Q: What does r2SCAN give for orthorhombic CaCu2Zn5 (Immm)?
A: The reflectance (450 nm) is 72 %, the reflectance (550 nm) is 83 %, the reflectance (633 nm) is 84 % and the reflectance (650 nm) is 84 %.

Q: What does r2SCAN give for tetragonal Nb4NiGe (P4/mcc)?
A: The bulk modulus is 194 GPa.

Q: What does r2SCAN give for orthorhombic Ca3ZnGe2 (Pnma)?
A: The density is 3.61 g/cm³.

Q: What does r2SCAN give for rhombohedral Ba3Pt7Ag2 (R-3m)?
A: The formation energy is -0.67 eV/atom.

Task: estimate the r2SCAN result for orthorhombic Ba3Au4In4 (Immm).
Answer: shear modulus 20.4 GPa, Young's modulus 53.8 GPa, Poisson ratio 0.32, density 9.14 g/cm³, hydrostatic bulk modulus 49.9 GPa and universal anisotropy index 1.0

Task: estimate the r2SCAN result for orthorhombic La3Ni4In4 (Immm).
Answer: states at the Fermi level per eV per atom of its element (La 5d) 0.69, states at the Fermi level per eV per atom of its element (La 4f) 0.078, states at the Fermi level per eV per atom of its element (Ni 3d) 0.36, states at the Fermi level per eV per atom of its element (In 5s) 0.028 and states at the Fermi level per eV per atom of its element (In 5p) 0.41

Q: What does r2SCAN+U give for monoclinic Mg5MnO6 (C2/m)?
A: The nearest neighbours (Mg–O) is 2.07 Å and the nearest neighbours (Mn–O) is 2.17 Å.

Task: estimate the r2SCAN+rVV10 result for trigonal LaAuSb (P3m1).
Answer: computed band gap with spin-orbit coupling 0.00 eV